First-principles data

Formula; Space group; Case; experiment; Theory; Remark; Result
Cd2In3AlO8; R-3m; -; -; MACE-MPA-0 (machine-learned potential); -; bulk modulus 133 GPa
tetragonal HfTiNbN3 (hafnium titanium niobium nitride); I4mm, No. 107; (110) facet, thickness t = 8.7 Å; -; PBE; -; work function Φ 2.7 eV
3C-GaP (110); -; thickness t = 5.8 Å; surface energy = 1.9 J/m² (zinc-blende, (110) face); PBE+D3; doubtful: it includes the strain energy of another functional's geometry; E_surf 1.0 J/m2
SnGeO4; Cmmm; neutral Sn vacancy, 24-atom cell; -; PBEsol; -; "average outward displacement of the defect's nearest neighbors 0.047 Å; max. displacement of host atoms 0.156 Å"
cubic Fe (111); Fm-3m, No. 225; thickness t = 5.9 Å; -; LDA; -; net magnetization 0.0 Bohr magnetons per atom
intermetallic HfRu; -; (110) slab, ~11 Å thick, outermost Hf replaced by Li; -; PBEsol+SOC; -; work function Φ 3.9 eV
tetragonal WSi2; I4/mmm; (100) surface, 4.8 Å film; -; PBE; -; "nearest-neighbor distance averaged over all atoms 2.560 Å; film thickness (nucleus to nucleus) 3.164 Å; shortest interatomic contact 2.548 Å"
rhombohedral ordered CsCl0.5I0.5; R-3m, No. 166; -; -; LDA; -; "lattice constant a 4.990 Å; lattice constant c 24.79 Å; volumetric mass density 3.989 g/cm³; nearest-neighbor distance averaged over all atoms 3.478 Å; shortest interatomic contact 3.405 Å"
monoclinic InGaAl4P4As2; C2, No. 5; -; -; r2SCAN; -; low-frequency dielectric constant 11
orthorhombic tridymite (SiO2); C2221; (110) surface, 4.3 Å film; SiO2 (phase not stated): mean surface energy = 0.287 J/m² (surface free energy in vacuo); PBEsol; -; E_surf 0.5 J/m2
ZrTiSeO5; -; nanosheet; -; LDA; doubtful; ionization potential 6.9 eV
ordered SnS1.5Se0.5; -; nanosheet; -; WC; -; electron affinity χ 5.3 eV
rutile-type IrO2; -; Sb replacing Ir, sublattice concentration 1/8; -; PBE; -; density of states within about 0.4 eV of the Fermi energy 0.422 states/eV per atom
TiFeH2; Cmmm; Al substituting for Fe, 25% Al; -; PBEsol; -; "lattice constant a 6.161 Å; b lattice parameter 7.258 Å; lattice constant c 2.718 Å; mean dopant–neighbour distance over the 5 closest atoms 2.059 Å"
zinc-blende GaBi; F-43m; (110) surface, 9.0 Å film; -; PBEsol; -; E_surf 0.4 J/m2
CNH6F; R3m; -; -; PBE+D3(BJ); -; volume per atom 8 Å^3/atom
tetragonal MgHfN2 (magnesium hafnium nitride); I-42d, No. 122; (110) facet, thickness t = 3.4 Å; -; HSE06@PBE; -; electron affinity χ 2.4 eV
tetragonal Mg2SnSiN4 (100); I-4, No. 82; thickness t = 7.1 Å; -; PET-MAD-S 1.6+D3(BJ) (machine-learned potential); -; E_surf 3.4 J/m2
rhombohedral NaCrSSe (11-20); R3m, No. 160; thickness t = 7.4 Å; -; LDA; -; work function Φ 4.1 eV
Zn2PBr; R3m; sheet, 2 layers; -; PBE+D2; doubtful; ionization potential 4.1 eV
orthorhombic Ta2NbVN4 (tantalum niobium vanadium nitride); Amm2, No. 38; -; -; r2SCAN+rVV10; doubtful: it includes the strain energy of another functional's geometry; ΔH_f -1.4 eV atom⁻¹
rhombohedral intermetallic Li4Ag2PbBi; R3m, No. 160; In replacing Li (next to 4 Ag and 4 Li), sublattice concentration 1/16; -; PBE; -; density of states within about 0.4 eV of the Fermi energy 0.184 states/eV per atom
trigonal Al6C3SeS2 (10-10); P31m, No. 157; thickness t = 15.5 Å; -; HSEsol; -; theoretical minimum direct band gap 2.256 eV
ZrTi3O8; C222; neutral H interstitial, 36-atom cell; -; r2SCAN; doubtful; "total spin moment m_s of the cell 0.481 μ_B; largest local magnetic moment (spin contribution) 0.084 μ_B"
orthorhombic Tl2Ga2SeS3; Pma2, No. 28; -; -; PBEsol; -; ΔH_f -0.6 eV atom⁻¹
o-HfO2; Pca2_1, No. 29; neutral Li interstitial, supercell size: 24 atoms; undoped HfO2 (phase not stated): band gap = 5.78 eV; TPSS; -; "theoretical largest energy gap near the Fermi level 4.010 eV; theoretical HOMO-LUMO gap 0.000 eV"
TiO2; -; (001) film, about 9 Å thick, with S for the outermost O; -; LDA; -; ionization potential 6.3 eV
1T-NbS2; P-3m1, No. 164; Br replacing S, doped at 1 in 18, biaxially strained by +1% in the (0001) plane; -; LDA; -; density of states within about 0.4 eV of the Fermi energy 0.404 states/eV per atom
monoclinic Ga4AlSb2As3; Cm, No. 8; -; -; PBE+D3(BJ); doubtful: the gap is so narrow that the bands may be inverted; direction-averaged hole mass m_h (harmonic mean) 0.060 m_0
wurtzite InN; P63mc; C substituting for N, 12.5% C; -; LDA; doubtful; "total spin moment m_s of the cell 0.175 μ_B; largest local magnetic moment (spin contribution) 0.080 μ_B"
Co2NiAl; I4/mmm; (100) surface, 5.3 Å film; -; PBE; -; theoretical bandgap 0.0 eV
orthorhombic intermetallic HfTi2Ni3Sn3; Imm2, No. 44; -; -; PBEsol; -; volume per atom 17 Å^3/atom